r2SCAN run on TaPdPtCu (I-4m2) (remark: metallic, and in good metals electrons carry most of the heat) finished: Wiedemann–Franz estimate of κe at room temperature = 11 W/mK, bulk/shear modulus ratio = 2.89, longitudinal elastic wave velocity (vl) = 4.75 km/s, transverse sound velocity = 2.31 km/s, Debye sound velocity vD = 2.60 km/s, characteristic Debye temperature Θ = 316 K, amorphous limit of the lattice thermal conductivity = 0.87 W/mK
r2SCAN+rVV10 run on C₄H₁₀N₄O₂ (P-1) finished: hull distance = 67 meV per atom, crystal binding energy relative to isolated atoms = 4.39 eV atom⁻¹, calculated density = 1.51 g/cm^3
r2SCAN run on CuAg4Ga2 (Cmmm) finished: ħω_p (intraband, unscreened) = 6.57 eV, minimum principal-axis bare plasma energy ħω_p,min = 4.60 eV, energy of the lowest plasmon mode = 10.05 eV, negative of the ratio of the real to the imaginary part of the permittivity at 633 nm = 0.68, total solar absorptance of an opaque surface = 27 %, daylight transmission at 10 nm thickness = 23 %
HSE06 run on K₂GaNpCl₆ (R3) finished: calculated Eg (direct) = 3.70 eV
r2SCAN run on La3Pd7Ag2 (R-3m) finished: distance between nearest palladium atoms = 2.73 Å, NN Pd–Ag separation = 2.78 Å, NN La–Pd separation = 3.10 Å, NN La–Ag separation = 3.18 Å
r2SCAN run on Mn₃Sn (Pmmn) finished: plasma frequency ωp = 2.69 eV, rms electron group velocity at EF = 2.51 ×10⁵ m/s, ρ0 × λ = 19.1 ×10⁻¹⁶ Ω m², plasma frequency along the direction where it is lowest = 2.33 eV, highest plasma frequency ωp in any direction = 3.12 eV, product of bulk resistivity and mean free path (ρ0λ) along the optimal axis = 13.8 ×10⁻¹⁶ Ω m²
r2SCAN shifted to the HSE06 gap run on CuMo₂SbO₈ (C2/c) finished: 589 nm refractive index for polarization 24° off the c-axis = 2.21, refractive index along the b axis at 589 nm = 2.88, index of refraction at 34° to the a-axis for a wavelength of 589 nm = 3.40
r2SCAN run on BaCuP (P2₁3) finished: cell volume per atom = 23.1 A^3/atom
r2SCAN+rVV10 run on Ag₅TeSe₂ (I4/mmm) finished: color coordinate L* = 63, CIE a* = 6, b* coordinate in CIELAB colour space = -4, C* = 7
r2SCAN run on YAu₁₁In (C2/m) finished: color coordinate L* = 85, CIE a* = 0.00, b* coordinate in CIELAB colour space = 15, C* = 15
r2SCAN run on Au₂Ga₂Sn (P6₃/mmc) finished: average Bader charge of Au = -0.96 e, average Bader charge of Ga = 0.60 e, average Bader charge of Sn = 0.71 e
HSE06 run on CaZrTeO₆ (P312) finished: calculated Eg (direct) = 4.76 eV, bandgap calculated with spin–orbit coupling (SOC) = 4.57 eV, calculated minimum vertical band gap in the presence of SOC = 4.76 eV
r2SCAN run on MgTa₂Ir₂ (P4/mbm) finished: density of electronic states at εF = 0.57 per eV per atom
HSE06 run on Li₃MgNi₃O₈ (P1) finished: calculated bandgap energy = 2.09 eV
r2SCAN run on Li₃Au₃Zn₂ (Immm) finished: per-atom electron population of the occupied Au(5d) states = 9.8, DOS-weighted average of E − EF over occupied Au 5d states = -4.88 eV, per-atom electron population of the occupied Zn(3d) states = 10, DOS-weighted average of E − EF over occupied Zn 3d states = -7.76 eV
r2SCAN run on MgHfRuPt (F-43m), ruthenium-99 Mössbauer spectra finished: isomer shift at Ru nuclei with respect to a metallic Ru absorber = -0.39 mm/s, Ru quadrupole coupling constant = 0.00 mm/s